Simulation summary

F-adsorbed fcc Cu(110), 1 F atom per simulation cell, surface cell area 108 Å² by DFT-r2SCAN => mean Cu-F bond length between added atoms and substrate 1.93 Å